DFT results

When Li$_2$VO$_2$(PO$_4$) (space group No. 33) is calculated with r²SCAN+U, the oxidation potential vs. Li metal is 4.15 V, the Li capacity of the first oxidation step is 279 mAh/g and the specific capacity for the first step of reduction by lithium is 47 mAh/g.
When Li$_7$NbO$_6$ (space group No. 146) is calculated with r2SCAN (remark: the crystal is unstable), the oxidation potential vs. Li metal is 2.53 V, the reduction potential vs. Li is 0.86 V and the voltage window width ΔV (vs. Li) is 1.66 V.